Computed values

Compound & Space group & Functional & Result \\
\hline
NbTi2Se6 & C2/m, no. 12 & DFT (LDA) & computed band gap 0.0 eV \\
ordered AlAs0.5Sb0.5 & R3m, no. 160 & DFT-PBEsol & hole mass (harmonic mean over directions) 0.167 m_e \\